Calculated properties

formula & case & functional & remark & total electron-impact ionization cross section at 10 eV [Å²] & total electron-impact ionization cross section at 12 eV [Å²] & total electron-impact ionization cross section at 15 eV [Å²] & total electron-impact ionization cross section at 20 eV [Å²] & total electron-impact ionization cross section at 30 eV [Å²] & total electron-impact ionization cross section at 50 eV [Å²] \\
\hline
gaseous RhH(CO)3 & name: tricarbonylhydridorhodium & binary-encounter-Bethe (BEB) theory on Hartree-Fock orbitals with an ωB97M-V threshold & not checked against measurements; Hartree-Fock's electronic state may differ from DFT's & 0.202 & 0.581 & 1.71 & 3.67 & 7.72 & 11.6 \\
gaseous SnCl2(NH3) & name: amminedichlorotin & binary-encounter-Bethe (BEB) theory on Hartree-Fock orbitals with an ωB97M-V threshold & not checked against measurements & 0.182 & 0.748 & 2.81 & 6.01 & 10.1 & 13.1 \\
gaseous TeOF & name: fluorooxotellurium & binary-encounter-Bethe (BEB) theory on Hartree-Fock orbitals with an ωB97M-V threshold & not checked against measurements & 0.0394 & 0.318 & 0.835 & 1.95 & 3.85 & 5.56 \\
gaseous Al(allyl) & name: (allyl)aluminium & binary-encounter-Bethe (BEB) theory on Hartree-Fock orbitals with an ωB97M-V threshold & not checked against measurements & 0.979 & 2.08 & 3.46 & 5.87 & 8.95 & 11.0 \\
gaseous Hdmae & name: 2-dimethylaminoethanol & binary-encounter-Bethe (BEB) theory on Hartree-Fock orbitals with an ωB97M-V threshold & not checked against measurements & 0.173 & 0.485 & 1.35 & 4.04 & 8.67 & 12.9 \\
gaseous P(NCO)3 & name: tris(isocyanato)phosphine & binary-encounter-Bethe (BEB) theory on Hartree-Fock orbitals with an ωB97M-V threshold & not checked against measurements & 0.0251 & 0.292 & 1.08 & 3.11 & 7.53 & 12.0 \\
gaseous AlF & name: aluminium monofluoride & binary-encounter-Bethe (BEB) theory on Hartree-Fock orbitals with an ωB97M-V threshold & not checked against measurements & 0.0432 & 0.508 & 1.11 & 1.96 & 3.10 & 3.84 \\
gaseous ZrCp2Me2 & name: bis(cyclopentadienyl)dimethylzirconium & binary-encounter-Bethe (BEB) theory on Hartree-Fock orbitals with an ωB97M-V threshold & not checked against measurements; Hartree-Fock's electronic state may differ from DFT's & 0.621 & 2.59 & 5.63 & 12.4 & 22.2 & 30.2 \\